Computed values

At the PBEsol on r²SCAN geometries level, Mo migration by the vacancy mechanism in NbC in Fm-3m (on Nb's site, paired with a vacancy of Nb) (remark: not checked against measurements; the ideal crystal is unstable in this method) shows a vacancy–solute binding energy, positive for attraction of 0.12 eV. According to RPBE on r²SCAN geometries, rhodium diffusion via vacancies in NiAl in Pm3̄m (Al-site substitutional–vacancy pair, vacancy also on the Al site) (remark: not checked against measurements; a lower, disordered structure isn't counted) has a vacancy–solute binding energy, positive for attraction of 0.33 eV. According to r2SCAN, cobalt diffusion via vacancies in TiN in Fm3̄m (N-site substitutional–vacancy pair, vacancy also on the N site) (remark: not checked against measurements) has a vacancy–solute binding energy, positive for attraction of 0.03 eV. According to optB86b-vdW on r²SCAN geometries, Co migration by the vacancy mechanism in RuAl in Pm-3m (on Al's site, paired with a vacancy of Al) (remark: not checked against measurements; the vacancy wasn't relaxed in its final electronic state) has a vacancy–solute binding energy, positive for attraction of -0.01 eV. According to optB86b-vdW on r²SCAN geometries, silver diffusion via vacancies in WSi₂ in I4/mmm (W-site substitutional–vacancy pair, vacancy also on the W site) (remark: not checked against measurements; may not be converged with the cell's size) has a vacancy–solute binding energy, positive for attraction of 0.37 eV. At the PBEsol on r²SCAN geometries level, gallium diffusion via vacancies in NiSi in Pnma (substitutional on the Si site, paired with a Si vacancy, b < a < c setting) (remark: not checked against measurements) shows a vacancy–solute binding energy, positive for attraction of -0.06 eV. According to r2SCAN, silver diffusion via vacancies in MoSi₂ in I4/mmm (Si-site substitutional–vacancy pair, vacancy also on the Si site) (remark: not checked against measurements; may not be converged with the cell's size) has a vacancy–solute binding energy, positive for attraction of -0.35 eV. According to r2SCAN, Cr migration by the vacancy mechanism in CuAl2 in I4/mcm (on Al's site, paired with a vacancy of Al) (remark: not checked against measurements) has a vacancy–solute binding energy, positive for attraction of 0.40 eV. According to RPBE on r²SCAN geometries, cobalt diffusion via vacancies in ZrN in Fm3̄m (N-site substitutional–vacancy pair, vacancy also on the N site) (remark: not checked against measurements) has a vacancy–solute binding energy, positive for attraction of 0.02 eV. According to optB86b-vdW on r²SCAN geometries, manganese diffusion via vacancies in Al₃Sc in Pm3̄m (Al-site substitutional–vacancy pair, vacancy also on the Al site) (remark: not checked against measurements) has a vacancy–solute binding energy, positive for attraction of -0.08 eV. At the r2SCAN level, tin diffusion via vacancies in TiAlN₂ in I4₁/amd (ordered compound, not a random alloy, X_N–V_N pair (X = migrating atom)) (remark: not checked against measurements) shows a vacancy–solute binding energy, positive for attraction of 1.73 eV. According to PBEsol on r²SCAN geometries, tantalum diffusion via vacancies in Ti₂N in P4₂/mnm (Ti-site substitutional–vacancy pair, vacancy also on the Ti site) (remark: not checked against measurements) has a vacancy–solute binding energy, positive for attraction of 0.21 eV. According to optB86b-vdW on r²SCAN geometries, lanthanum diffusion via vacancies in TiSi₂ in Fddd (occupying the Si lattice site, associated with a missing Si atom, lattice constants in the order c > b > a) (remark: not checked against measurements; may not be converged with the cell's size) has a vacancy–solute binding energy, positive for attraction of 1.86 eV. According to RPBE on r²SCAN geometries, magnesium diffusion via vacancies in TiAl₃ in I4/mmm (Al-site substitutional–vacancy pair, vacancy also on the Al site) (remark: not checked against measurements; the host rearranges differently round the pair and the lone vacancy) has a vacancy–solute binding energy, positive for attraction of 0.37 eV. At the optB86b-vdW on r²SCAN geometries level, ruthenium diffusion via vacancies in TaSi₂ in P6₂22 (Ta-site substitutional–vacancy pair, vacancy also on the Ta site) (remark: not checked against measurements) shows a vacancy–solute binding energy, positive for attraction of 0.29 eV. According to optB86b-vdW on r²SCAN geometries, manganese diffusion via vacancies in HfN in Fm3̄m (Hf-site substitutional–vacancy pair, vacancy also on the Hf site) (remark: not checked against measurements) has a vacancy–solute binding energy, positive for attraction of 0.00 eV. According to optB86b-vdW on r²SCAN geometries, Mo migration by the vacancy mechanism in Ta2C in P-3m1 (on Ta's site, paired with a vacancy of Ta) (remark: not checked against measurements) has a vacancy–solute binding energy, positive for attraction of 0.10 eV. According to optB86b-vdW on r²SCAN geometries, tin diffusion via vacancies in Ti₅Si₃ in P6₃/mcm (Ti-site substitutional–vacancy pair, vacancy also on the Ti site) (remark: not checked against measurements) has a vacancy–solute binding energy, positive for attraction of 0.32 eV. At the r2SCAN level, copper diffusion via vacancies in MoN in Pnma (Mo-site substitution plus Mo vacancy, b < c < a cell convention) (remark: not checked against measurements; the perfect host can distort, which makes this less sure; a structure wasn't relaxed in its final electronic state) shows a vacancy–solute binding energy, positive for attraction of 0.31 eV. At the r2SCAN level, silver diffusion via vacancies in TiC in Fm3̄m (Ti-site substitutional–vacancy pair, vacancy also on the Ti site) (remark: not checked against measurements) shows a vacancy–solute binding energy, positive for attraction of 2.39 eV. At the PBEsol on r²SCAN geometries level, tungsten diffusion via vacancies in Mo₂N in I4₁/amd (Mo-site substitutional–vacancy pair, vacancy also on the Mo site) (remark: not checked against measurements; the host's order may not be its lowest; the perfect host can distort, which makes this less sure; may not be converged with the cell's size) shows a vacancy–solute binding energy, positive for attraction of -0.20 eV. At the optB86b-vdW on r²SCAN geometries level, copper diffusion via vacancies in W₂C in P3̄1m (W-site substitutional–vacancy pair, vacancy also on the W site) (remark: not checked against measurements) shows a vacancy–solute binding energy, positive for attraction of 0.09 eV. At the PBEsol on r²SCAN geometries level, silicon diffusion via vacancies in TaN in P6̄m2 (N-site substitutional–vacancy pair, vacancy also on the N site) (remark: not checked against measurements; may not be converged with the cell's size) shows a vacancy–solute binding energy, positive for attraction of 0.49 eV.